Simulation summary

We ran DFT-r2SCAN on HoAsS (space group Pnma) and found that its g(E_F) is 0.007 per eV per atom.

We ran DFT-r2SCAN on Al2PtTi3N (space group Fd-3m) and found that its E_form is -1.23 eV per atom.

We ran DFT-HSE06 on BeZn3S4 (space group P-43m) and found that its calculated direct gap E_g^dir is 4.02 eV and its calculated electronic band gap E_g with SOC included is 4.00 eV.

When the 121Sb Mössbauer spectrum of PdNi3Sr2Sb4 (space group P-4m2) is calculated with DFT-r2SCAN, the mean isomer shift δ with respect to InSb is 0.82 mm/s.

We ran r2SCAN+rVV10 on Sn3Y8AsTe4 (space group R-3m) and found that its (ρλ)_max (worst transport axis) is 46.2 ×10⁻¹⁶ Ω m².

When Al2InHf9 (space group P4/mmm) is calculated with DFT-r2SCAN, the interband part of Im ε(ω) at a photon energy of 0.5 eV is 60, the interband part of Im ε(ω) at a photon energy of 0.75 eV is 56, the interband part of Im ε(ω) at a photon energy of 1 eV is 53, the interband part of Im ε(ω) at a photon energy of 1.25 eV is 44, the interband part of Im ε(ω) at a photon energy of 1.5 eV is 31 and the interband part of Im ε(ω) at a photon energy of 2 eV is 29.

When ThCsTe2Br (space group P21/m) is calculated with r2SCAN+rVV10, the average Cs Bader charge is 0.81 e, the average Th Bader charge is 2.13 e, the average Te Bader charge is -1.12 e and the average Br Bader charge is -0.70 e.

We ran DFT-r2SCAN on La2MgAg2 (space group P4/mbm) and found that its shear modulus of elasticity is 14.3 GPa, its Young's modulus E is 39.3 GPa, its transverse contraction ratio is 0.37, its density is 6.18 g/cm³, its B is 51.7 GPa and its universal anisotropy index A^U is 1.1.